AlCu3In2Ir6 (C2/m); DFT (r2SCAN); lowest optical-branch frequency at the BZ center (negative for an imaginary mode) 34.78 cm-1
CoCu3Ni4 (Cmmm); EAM (force field); lowest optical-branch frequency at the BZ center (negative for an imaginary mode) 125.6 cm-1
Co4Pt5Zn (P4/mmm); DFT (LDA); lowest optical-branch frequency at the BZ center (negative for an imaginary mode) 45.11 cm-1
Nb3C2 (P4/mbm); PET-MAD-S 1.6 (machine-learned potential); lowest optical-branch frequency at the BZ center (negative for an imaginary mode) 114.0 cm-1
BRhRuTi (F-43m); PET-OMat-S (machine-learned potential); lowest optical-branch frequency at the BZ center (negative for an imaginary mode) 83.00 cm-1
BaCaO12Sn2Sr2Ti2 (R3m); rigid-ion Morse (force field); lowest optical-branch frequency at the BZ center (negative for an imaginary mode) -116.4 cm-1
FeRuPtAu5 (Pmm2); SevenNet-0 (machine-learned potential) (remark: doubtful: it relaxed to a cell whose proportions differ from the given one's by over 8%); lowest optical-branch frequency at the BZ center (negative for an imaginary mode) 37.09 cm-1
GeNi3PtSi (P-6m2); PET-OMat-S (machine-learned potential); lowest optical-branch frequency at the BZ center (negative for an imaginary mode) -60.22 cm-1
Mo2RhNi (Pmmn); DFT-PBEsol; lowest optical-branch frequency at the BZ center (negative for an imaginary mode) 118.5 cm-1
Ga3Y (Pm-3m), -2% biaxial strain parallel to (001); DFT (r2SCAN); lowest optical-branch frequency at the BZ center (negative for an imaginary mode) 90.08 cm-1
BiTh (R-3m), +2% [0001] uniaxial strain, lateral dimensions fixed; DFT-PBEsol; lowest optical-branch frequency at the BZ center (negative for an imaginary mode) 43.74 cm-1
CrCo12Sn3 (P4/mmm); SevenNet-l3i5 (machine-learned potential); lowest optical-branch frequency at the BZ center (negative for an imaginary mode) -102.5 cm-1
BaAgGa2 (Cmcm); DFT-PBEsol; lowest optical-branch frequency at the BZ center (negative for an imaginary mode) 55.00 cm-1
AlBiHRb (P3m1); SG4; lowest optical-branch frequency at the BZ center (negative for an imaginary mode) 67.40 cm-1
SbAsSe (P4/nmm); DFT-PBEsol; lowest optical-branch frequency at the BZ center (negative for an imaginary mode) -115.1 cm-1
AlCaLi2 (P6_3/mmc); PET-OMAD-S (machine-learned potential); lowest optical-branch frequency at the BZ center (negative for an imaginary mode) 100.9 cm-1
AlTi4W5 (P4/mmm); EAM (force field) (remark: doubtful: it relaxed to a cell whose proportions differ from the given one's by over 8%); lowest optical-branch frequency at the BZ center (negative for an imaginary mode) 60.33 cm-1
BaNiPb3 (I4mm); DFT-PBEsol; lowest optical-branch frequency at the BZ center (negative for an imaginary mode) 54.93 cm-1
Al4NiRhTi2 (Imm2); SevenNet-0 (machine-learned potential) (remark: doubtful: it relaxed to a cell whose proportions differ from the given one's by over 8%); lowest optical-branch frequency at the BZ center (negative for an imaginary mode) 49.10 cm-1
C7H7ClO4 (P-1), under 2 GPa pressure; r²SCAN+D3(BJ); lowest optical-branch frequency at the BZ center (negative for an imaginary mode) 53.60 cm-1
F6NaNiTl2 (I4/mmm); SevenNet-0 (machine-learned potential) (remark: doubtful); lowest optical-branch frequency at the BZ center (negative for an imaginary mode) -94.89 cm-1
3C-carborundum (F-43m), +1% biaxial strain parallel to (111); DFT-PBEsol; lowest optical-branch frequency at the BZ center (negative for an imaginary mode) 768.7 cm-1; ε_∞ (isotropic average) 7.093; orientationally averaged refractive index in the long-wavelength limit 2.663; n_e − n_o -0.018 [experiment: unstrained SiC (3C, F-43m): electronic permittivity 6.52 (index squared extrapolated to zero photon energy, refractive index extrapolation); unstrained SiC (cubic, F-43m): refractive index 2.65 (at 589 nm); unstrained SiC (moissanite, P63mc): size of the birefringence 0.043 (synthetic)]
Ti3Cu4SiGe (P-6); PET-OMAD-S (machine-learned potential); lowest optical-branch frequency at the BZ center (negative for an imaginary mode) 106.7 cm-1
C22H14N2 (P2_1/c); HSE06+D3(BJ); lowest optical-branch frequency at the BZ center (negative for an imaginary mode) 37.37 cm-1